Calculated properties

formula  symmetry  method  remark  mixing energy relative to SnPtS₂Te₂ and SnTiS₂Te₂ in the Imm2 structure [meV/atom]
PtS₄Sn₂Te₄Ti  Cm, no. 8  HSE06  doubtful: it includes the strain energy of another functional's geometry  7.838